Simulation summary

We ran r²SCAN on KSe3 in C2 and found that its ΔEf is -0.56 eV/atom.
When SnSi3O6 in R3 (R3 order with 50% unlike pairs) is calculated with vdW-DF-cx (remark: doubtful: it includes the strain energy of another functional's geometry), the ΔEf is -1.93 eV/atom.
When 1T-niobium(IV) selenide is calculated with HSE06+D3(BJ), the ΔEf is -0.93 eV/atom.
When VNiCoGa in F4̄3m is calculated with r²SCAN, the ΔEf is -0.30 eV/atom.
We ran PBEsol on Nb₂AlN in P6₃/mmc and found that its ΔEf is -0.83 eV/atom.
We ran LDA on ordered Ba₁.₅Sr₀.₅SiO₄ in Amm2 (remark: doubtful: it includes the strain energy of another functional's geometry) and found that its ΔEf is -3.33 eV/atom.
When Rb2Ag2ZrSe4 in C222 is calculated with PBEsol, the ΔEf is -0.96 eV/atom.
We ran LDA on Ni₄IrCu₂ in C2/m (remark: doubtful: it includes the strain energy of another functional's geometry) and found that its ΔEf is 0.03 eV/atom.
We ran RPA@r2SCAN on MgCoIr₂B in P4/mmm and found that its ΔEf is -0.20 eV/atom.
We ran revTPSS on RbMnCl3 in Pm-3m (remark: doubtful: it includes the strain energy of another functional's geometry) and found that its ΔEf is -1.54 eV/atom. In experiments on RbMnCl3 (hexagonal, hexagonal BaTiO3 type, P63/mmc), the formation enthalpy is -224.7 kcal/mol (298 K, solution calorimetry).
When YGaO₃ in Imma is calculated with HSE06, the ΔEf is -2.84 eV/atom.
When ordered Cd₀.₅Zn₀.₅SiO₃ in P3m1 is calculated with HSE06 (remark: doubtful: it includes the strain energy of another functional's geometry), the ΔEf is -1.67 eV/atom.
We ran LDA on PbZn₅S₆ in P3m1 (remark: doubtful: it includes the strain energy of another functional's geometry) and found that its ΔEf is -0.80 eV/atom.
We ran r²SCAN on Hf₃V₃GeSi₂ in P6̄2m and found that its ΔEf is -0.65 eV/atom.
When BaScSiF in P4/nmm is calculated with PBEsol, the ΔEf is -1.74 eV/atom.
When Lu₂SnTe in I4̄2d is calculated with MS2 (remark: doubtful: it includes the strain energy of another functional's geometry), the ΔEf is -0.33 eV/atom.
When Ga₆AlN₃P₄ in R3m is calculated with SCAN+rVV10 (remark: doubtful: it includes the strain energy of another functional's geometry), the ΔEf is -0.35 eV/atom.
When HfGe₂SiO₈ in Cmmm is calculated with r²SCAN, the ΔEf is -2.54 eV/atom.
We ran AM05 on Mg₂ZrVN₄ in P2/m (remark: doubtful: it includes the strain energy of another functional's geometry) and found that its ΔEf is -1.32 eV/atom.
We ran WC on ordered Sn₀.₁₂₅Si₀.₈₇₅ in R3̄m and found that its ΔEf is 0.08 eV/atom.
When palmierite-type K₂PbMo₂O₈ is calculated with r²SCAN, the ΔEf is -2.17 eV/atom.
We ran HSE06 on Cs₂RbBiF₆ in Fm3̄m and found that its ΔEf is -2.69 eV/atom.
When SnPd2Te3Se3 in P3m1 is calculated with r2SCAN+D3(BJ) (remark: doubtful: it includes the strain energy of another functional's geometry), the ΔEf is -0.29 eV/atom.
We ran PBEsol on Pt₃Cu₇ in Amm2 and found that its ΔEf is -0.09 eV/atom.